| Crystal | Symmetry | Case | Theory | Remark | Result |
|---|---|---|---|---|---|
| low quartz (silicon dioxide) | - | Hf-H pair (Hf_Si–H_i), ground-state structure at each charge state q | r2SCAN | not checked against measurements | transition level (+/-) above E_v 3.95 eV; pressure coefficient of the (+1/-1) transition level relative to the valence band maximum 35 meV/GPa; pressure coefficient of the depth of the (+1/-1) charge transition level below the conduction band edge 58 meV/GPa |
| ordered AlSb0.75As0.25 | P-43m, #215 | Se at the As position (Se_As), ordered phase of the alloy | r2SCAN+rVV10 with HSE06 band edges + a hydrogenic model with r2SCAN's band mass | spin-orbit coupling matters here, and is left out; this method missed its lab check | donor level (+/0) above E_v 1.40 eV; donor level (+/0) below E_c 0.02 eV |
| zirconium orthosilicate | I41/amd, #141 | O vacancy (V_O), total spin moment of 0 μB in the 0 charge state and 1 μB in the -1 charge state | HISS | this method missed its lab check | acceptor level (0/-) above E_v 6.51 eV; acceptor level (0/-) below E_c 0.91 eV |
| tetraboron carbide | Cm, #8 | Se at the C position (Se_C), Wyckoff 2a site, 6-fold coordinated by B, mean neighbour distance 1.74 Å | r2SCAN with HSE06 band edges | the host's gap may be too narrow | transition level (2+/0) above E_v 2.06 eV; transition level (2+/0) below E_c 1.74 eV; transition level (0/2-) above E_v 3.27 eV; transition level (0/2-) below E_c 0.53 eV |
| wurtzite aluminium nitride | - | Sc-H pair (Sc_Al–H_i), net magnetization 0 μB (q = +1), 1 μB (q = 0), metastable geometry for q = 0 | DD-r2SCAN | one charge is never the lowest (negative U) | donor level (+/0) above E_v 5.31 eV; donor level (+/0) below E_c 1.34 eV |
| monoclinic hafnium dioxide | P21/c, #14 | Mg-Ta pair (Mg_Hf–Ta_Hf), ground-state structure at each charge state q | DD-r2SCAN | not checked against measurements | double acceptor level (-/2-) above E_v 5.50 eV; pressure coefficient of the (-1/-2) transition level relative to the valence band maximum 28 meV/GPa; pressure coefficient of the depth of the (-1/-2) charge transition level below the conduction band edge -21 meV/GPa |
| monoclinic zirconium oxide | P21/c, #14 | Y at the Zr position (Y_Zr), net magnetization 2 μB (q = +1), 1 μB (q = 0), metastable geometry for q = 0 | HISS | the same atoms are lower as another defect; the host itself traps this carrier about as well; this method missed its lab check | donor level (+/0) above E_v 0.91 eV; donor level (+/0) below E_c 5.22 eV |
| diamond cubic elemental silicon | Fd-3m, #227 | As-Si pair (As_Si–Si_i), total spin moment of 1 μB in the 0 charge state and 0 μB in the -1 charge state | r2SCAN | it has rearranged away from the named sites; this method missed its lab check | acceptor level (0/-) above E_v 0.52 eV; acceptor level (0/-) below E_c 0.25 eV |